At the r2SCAN+rVV10 level, orthorhombic InSi$_{2}$P (Cmcm, No. 63) shows a total magnetic moment per atom of 0.00 Bohr magnetons per atom.